| formula | space group | method | result | measured |
|---|---|---|---|---|
| Lu2BiSbO6 | R3 | r²SCAN+D4 | calculated band-gap energy 3.50 eV | - |
| zinc-blende gallium(III) nitride | - | r2SCAN | ρ 6.10 g/cm3; energy relative to competing phases 7 meV/atom | density 6.08 g/cm³ (zincblende) |
| CsRb2 | P-3m1 | r2SCAN | calculated band-gap energy 0.00 eV | - |
| Sb2O2ICl | P-1 | HSE06 | calculated band-gap energy 2.96 eV | - |